## Ba2CuHgO4 [P4/mmm]
DFT (r2SCAN) results
vibrational free energy at 50 K: 43 meV per atom
vibrational free energy at 100 K: 39 meV per atom
vibrational free energy at 200 K: 22 meV per atom
vibrational free energy at 298 K: -6 meV per atom
vibrational free energy at 600 K: -129 meV per atom
vibrational free energy at 1000 K: -350 meV per atom